DFT results

With HSE06 hybrid DFT, we obtain for trigonal Pb3S2Se in P-3m1 a calculated energy gap of 0.84 eV.
Calculations on La2Fe2Al2C in C2/m (+1.6% biaxial strain in the (001) plane) with HSE06 hybrid DFT (remark: without LO-TO splitting) yield a highest phonon wavenumber at q = 0 (without LO–TO splitting) of 809 1/cm.
Calculations on cubic BaSrHfNbO6 in F-43m with HSE06 hybrid DFT (remark: doubtful: it includes the strain energy of another functional's geometry) yield a formation energy from the elements of -3.12 eV atom⁻¹.
With HSE06 hybrid DFT, we obtain for cubic NaLiO in F-43m a formation energy from the elements of -1.43 eV atom⁻¹.